Calculated properties

[HSE12] Ta4MoSSe9 (Cm), point defect As_Se (site 9 of 9), 1-in-27 replacement: DOS near EF (about ±0.4 eV) = 0.466 states/eV per atom
[DFT-HSE06] ScHfSb (P4/nmm), point defect Ge_Sb, 1-in-8 replacement: DOS near EF (about ±0.4 eV) = 0.576 states/eV per atom
[DFT-PBEsol] Ti2WP2 (P4/mbm): DOS near EF (about ±0.4 eV) = 0.587 states/eV per atom, Voigt–Reuss–Hill shear modulus = 111.7 GPa, Hill Young's modulus EH = 282.3 GPa, elastic constant C11 = 348.2 GPa, elastic constant C12 = 117.4 GPa, elastic constant C13 = 144.3 GPa
[DFT-PBEsol] GdAl2Si2 (P-3m1), neutral point defect V_Al, 30-atom supercell: DOS near EF (about ±0.4 eV) = 0.479 states/eV per atom, spin polarization near the Fermi level = -43.63 %, total spin magnetic moment of the cell = 42.05 Bohr magnetons, largest atomic spin magnetic moment = 6.977 Bohr magnetons
[r2SCAN+rVV10] YIrAl4Si2 (P4/mmm), Zn substituting for Al, 1 in 16: DOS near EF (about ±0.4 eV) = 0.279 states/eV per atom
[DFT-PBEsol] Sr2Mg4Sn3Ge (C222), As substituting for Sn (4-fold site), 1 in 9: DOS near EF (about ±0.4 eV) = 0.269 states/eV per atom
[DFT-PBEsol] Co3NiAg2Sb8 (Cm): DOS near EF (about ±0.4 eV) = 0.540 states/eV per atom, alloy formation enthalpy from the R-3m parent compounds Co2AgSb4 and Ni2AgSb4 = 9.125 meV per atom
[DFT-HSE06] RuIr3Si2 (Pmc21): DOS near EF (about ±0.4 eV) = 0.316 states/eV per atom
[DFT (LDA)] PtNiF2 (R-3m), neutral point defect Pt_Ni, 36-atom supercell: DOS near EF (about ±0.4 eV) = 0.979 states/eV per atom, spin polarization near the Fermi level = -18.92 %, total spin magnetic moment of the cell = 14.7 Bohr magnetons, largest atomic spin magnetic moment = 1.577 Bohr magnetons
[HSEsol] Sc8P3S4 (C2/m), neutral point defect V_Sc (next to 3 P and 3 S), 30-atom supercell: DOS near EF (about ±0.4 eV) = 0.309 states/eV per atom
[DFT-r2SCAN] Ta2Nb5Rh (I4/mmm), neutral point defect V_Rh, 32-atom supercell: DOS near EF (about ±0.4 eV) = 0.891 states/eV per atom
[r2SCAN+SOC] Ca2Zn3Ga4Sn (P-4m2), neutral point defect V_Ga (site 2 of 3), 30-atom supercell: DOS near EF (about ±0.4 eV) = 0.268 states/eV per atom
[DFT-r2SCAN] LaZrGe (I4/mmm), neutral point defect V_Zr, 30-atom supercell: DOS near EF (about ±0.4 eV) = 1.101 states/eV per atom
[DFT-PBEsol] B2 CoGa, point defect Zr_Co, 1-in-16 replacement: DOS near EF (about ±0.4 eV) = 0.596 states/eV per atom, spin polarization near the Fermi level = 10.59 %, total spin magnetic moment of the cell = 4 Bohr magnetons, largest atomic spin magnetic moment = 0.475 Bohr magnetons
[DFT-PBEsol] WMoRu5Co (Amm2), neutral point defect W_Mo, 32-atom supercell: DOS near EF (about ±0.4 eV) = 0.906 states/eV per atom
[HISS] NbW2S3Te3 (Cm), Se substituting for S (site 2 of 3), 1 in 9: DOS near EF (about ±0.4 eV) = 0.234 states/eV per atom
[optPBE-vdW] YSc3Cu4 (P4/mmm), point defect Zr_Sc (site 3 of 3), 1-in-12 replacement (remark: doubtful: the average over energy may be far from the value at the Fermi level itself, and can even change the other way): DOS near EF (about ±0.4 eV) = 0.874 states/eV per atom
[DFT-PBEsol] Co4Ga3Ge (R3), As substituting for Ge, 1 in 4: DOS near EF (about ±0.4 eV) = 0.854 states/eV per atom, spin polarization near the Fermi level = -28.69 %, largest atomic spin magnetic moment = 0.650 Bohr magnetons
[BEEF-vdW] Fe5Co7 (P3m1): DOS near EF (about ±0.4 eV) = 1.185 states/eV per atom, spin polarization near the Fermi level = -60.55 %, largest atomic spin magnetic moment = 2.528 Bohr magnetons
[DFT-HSE06] CaNi4O8 (R-3m), point defect Sb_Ni (site 2 of 2), 1-in-8 replacement: DOS near EF (about ±0.4 eV) = 0.000 states/eV per atom, total spin magnetic moment of the cell = 5 Bohr magnetons, largest atomic spin magnetic moment = 1.741 Bohr magnetons
[HISS] Ta2MoAlN2 (P21/m): DOS near EF (about ±0.4 eV) = 0.290 states/eV per atom
[DFT-PBEsol] TaVCrCo (I4/mmm): DOS near EF (about ±0.4 eV) = 0.958 states/eV per atom, spin polarization near the Fermi level = 13.19 %, Voigt–Reuss–Hill shear modulus = 67.05 GPa, Hill Young's modulus EH = 182.3 GPa, largest atomic spin magnetic moment = 0.703 Bohr magnetons, alloy formation enthalpy from the P4/mmm parent compounds Ta2CrCo and V2CrCo = 43.25 meV per atom
[N12] PtIn2 (Fm-3m): DOS near EF (about ±0.4 eV) = 0.356 states/eV per atom
[MS1] Hf3TaNi2 (Fmm2), neutral point defect Ni_Hf (next to 7 Hf, 4 Ni and 4 Ta), 36-atom supercell: DOS near EF (about ±0.4 eV) = 0.965 states/eV per atom
[DFT-r2SCAN] Rh6TiAl (Pmm2): DOS near EF (about ±0.4 eV) = 0.931 states/eV per atom, alloy formation enthalpy from the Pmmn parent compounds Rh3Al and Rh3Ti = 11.94 meV per atom
[HSE12s] Sn5SiGe6 (P1), neutral point defect V_Sn (next to 1 Ge and 3 Sn), 24-atom supercell: DOS near EF (about ±0.4 eV) = 0.216 states/eV per atom
[DFT-PBEsol] Ta3Au2 (I4/mmm): DOS near EF (about ±0.4 eV) = 0.590 states/eV per atom
[TM] WSi2C3 (P3m1), point defect Sn_C (next to 1 Si and 3 W), with 8.33% tin (remark: doubtful: the cells may differ in a second way, such as a distortion that only some of them made, so their differences needn't come from the stated change): DOS near EF (about ±0.4 eV) = 0.264 states/eV per atom
[DFT-r2SCAN] ZrCuGe2 (P4/nmm), point defect Ag_Cu, 1-in-8 replacement: DOS near EF (about ±0.4 eV) = 0.369 states/eV per atom
[DFT-r2SCAN] TaW4 (I4/m), neutral point defect V_W, 25-atom supercell: DOS near EF (about ±0.4 eV) = 0.508 states/eV per atom
[DFT-PBEsol] Pd3Al (P4/mbm), neutral point defect V_Al, 32-atom supercell: DOS near EF (about ±0.4 eV) = 0.750 states/eV per atom
[DFT-r2SCAN] Hf7C3 (R-3m), point defect Y_Hf (site 4 of 4), 1-in-28 replacement: DOS near EF (about ±0.4 eV) = 0.539 states/eV per atom